DFT results

| Crystal | Case | Functional | Remark | Result |
|---|---|---|---|---|
| amorphous InGaZnO4 quenched at 3 K/ps | O atom (bonded to 3 Ga; 3.97 Å from the defect) at interstitial H (charge -1; as a hydroxyl; nearest metals Ga at 2.4 Å, In at 2.4 Å, Zn at 2.4 Å, In at 2.7 Å and Ga at 3.4 Å) | LAK on r2SCAN geometries | such values missed their lab check; a learned potential made the glass; metals trap two of the electrons, and in HSE06 such forms are almost never as stable as charge +1; includes a lasting rearrangement of the glass | ¹⁷O quadrupole coupling constant (C_Q) 4.30 MHz |
| amorphous 2:1:1 indium-gallium-zinc oxide | O atom (bonded to 1 In, 2 Ga and 1 Zn at 1.85 to 2.24 Å), defect-free, quenched sample 2 | LAK on r2SCAN geometries | such values missed their lab check; a learned potential made the glass | ¹⁷O quadrupole coupling constant (C_Q) 2.61 MHz |
| amorphous 3:1:2 indium-gallium-zinc oxide | O atom (bonded to 2 In, 1 Ga and 1 Zn; 3.05 Å from the defect) at an O vacancy (charge 0; the missing O was bonded to 1 In, 1 Ga and 2 Zn; nearest metals Ga at 1.7 Å, Zn at 1.8 Å, Zn at 1.9 Å, In at 2.6 Å and Ga at 3.3 Å) | HSE06 on r2SCAN geometries | such values missed their lab check; a learned potential made the glass | ¹⁷O quadrupole coupling constant (C_Q) 3.57 MHz |
| amorphous 1:3:6 indium-gallium-zinc oxide | O atom (bonded to 4 Zn at 1.91 to 2.02 Å), defect-free, quenched sample 3 | HSE06 on r2SCAN geometries | such values missed their lab check; a learned potential made the glass | ¹⁷O quadrupole coupling constant (C_Q) -1.85 MHz |
| amorphous In-Zn oxide (In:Zn = 1:3) | O atom (bonded to 2 In and 2 Zn; 2.80 Å from the defect) at an O vacancy (charge +2; the missing O was bonded to 4 Zn; nearest metals Zn at 2.4 Å, Zn at 2.5 Å, Zn at 2.6 Å, Zn at 2.6 Å and Zn at 3.3 Å) | HSE06 on r2SCAN geometries | such values missed their lab check; a learned potential made the glass; includes a lasting rearrangement of the glass | ¹⁷O quadrupole coupling constant (C_Q) -2.30 MHz |
| a-InGaO (In:Ga = 1:1) | O atom (bonded to 2 In and 2 Ga; 2.78 Å from the defect) at an O vacancy holding one H (charge +1; as H on metal; the missing O was bonded to 3 In and 1 Ga; nearest metals Ga at 1.8 Å, In at 2.3 Å, In at 2.4 Å, Ga at 3.2 Å and In at 3.3 Å) | HSE06 on r2SCAN geometries | such values missed their lab check; a learned potential made the glass; the sign means little, as η is near 1 | ¹⁷O quadrupole coupling constant (C_Q) -2.43 MHz |
| amorphous In-Ga-Zn oxide (In:Ga:Zn = 2:2:1) | O atom (bonded to 3 In and 1 Zn; 3.14 Å from the defect) at interstitial H (charge -1; as a hydroxyl; nearest metals Zn at 2.4 Å, Ga at 2.5 Å, In at 2.5 Å, In at 3.0 Å and Ga at 3.2 Å) | LAK on r2SCAN geometries | such values missed their lab check; a learned potential made the glass; it may ionize in a larger cell; metals trap two of the electrons, and in HSE06 such forms are almost never as stable as charge +1 | ¹⁷O quadrupole coupling constant (C_Q) 1.10 MHz |
| amorphous In-Zn oxide (In:Zn = 1:1) | O atom (bonded to 1 In and 3 Zn; to 1 In and 2 Zn without the defect; 3.02 Å from the defect) at an O vacancy (charge 0; the missing O was bonded to 3 In and 1 Zn; nearest metals In at 2.0 Å, In at 2.4 Å, Zn at 2.6 Å, In at 2.8 Å and Zn at 3.4 Å) | LAK on r2SCAN geometries | such values missed their lab check; a learned potential made the glass | ¹⁷O quadrupole coupling constant (C_Q) -2.03 MHz |
| amorphous 10:1:1 indium-gallium-zinc oxide | O atom (bonded to 2 In and 1 Ga; 2.94 Å from the defect) at an O vacancy (charge 0; the missing O was bonded to 3 In; nearest metals In at 1.4 Å, In at 2.1 Å, In at 2.2 Å, In at 3.2 Å and In at 3.6 Å) | DFT-r2SCAN | such values missed their lab check; a learned potential made the glass | ¹⁷O quadrupole coupling constant (C_Q) 5.55 MHz; quadrupolar asymmetry 0.44 |
| amorphous 1:1:4 indium-gallium-zinc oxide | O atom (bonded to 4 Zn; 3.12 Å from the defect) at an O vacancy holding one H (charge -1; as H on metal; the missing O was bonded to 1 Ga and 3 Zn; nearest metals Ga at 1.7 Å, Zn at 2.0 Å, Zn at 2.5 Å, Zn at 2.6 Å and Zn at 3.3 Å) | LAK on r2SCAN geometries | such values missed their lab check; a learned potential made the glass; it may ionize in a larger cell; metals trap two of the electrons, and in HSE06 such forms are almost never as stable as charge +1; includes a lasting rearrangement of the glass | ¹⁷O quadrupole coupling constant (C_Q) -2.63 MHz |
| amorphous 1:2:1 indium-gallium-zinc oxide | O atom (bonded to 1 In and 2 Ga; 2.68 Å from the defect) at interstitial H (charge +1; as a hydroxyl; nearest metals Zn at 2.4 Å, In at 2.6 Å, In at 2.6 Å, Ga at 2.9 Å and Ga at 3.0 Å) | DFT-r2SCAN | such values missed their lab check; a learned potential made the glass | ¹⁷O quadrupole coupling constant (C_Q) 5.50 MHz; quadrupolar asymmetry 0.39 |
| amorphous 2:1:3 indium-gallium-zinc oxide | O atom (bonded to 3 In and 1 Zn; 3.12 Å from the defect) at an O vacancy holding one H (charge -1; as H on metal; the missing O was bonded to 1 In and 2 Zn; nearest metals Zn at 1.9 Å, Zn at 2.2 Å, In at 2.4 Å, In at 2.8 Å and Zn at 3.1 Å) | HSE06 on r2SCAN geometries | such values missed their lab check; a learned potential made the glass; it may ionize in a larger cell; metals trap two of the electrons, and in HSE06 such forms are almost never as stable as charge +1 | ¹⁷O quadrupole coupling constant (C_Q) 2.77 MHz |